Calculations on the product complex of the gas-phase ligand exchange WOF4 + Ga(CH3)3 → WO(CH3)F3 + Ga(CH3)2F (singlet) with ωB97X-V yield a length of the additional F-Ga bond between the two reactants of 2.07 angstrom, a MBO(F–Ga) for the additional bond between reactants 1 and 2 of 0.31 and a sum of Hirshfeld charges on the atoms of the first reactant of -0.20 e.